crystal, method, "d(Mo_ads–Si_surf), shortest [Å]", shortest adsorbate-surface Mo-Mo bond length [Å], Mo-C bond length of the adsorbed species [Å], C-O bond length of the adsorbed species [Å]
Mo(CO) adsorbed on Si-terminated hexagonal MoSi2(10-11), rev-vdW-DF2, 2.42, 2.66, 2.04, 1.16